DFT results

Within SevenNet-0 (machine-learned potential), cobalt nickel silicide (CoNiSi4) [#166] is found to have a mean atomic volume of 13 A^3/atom.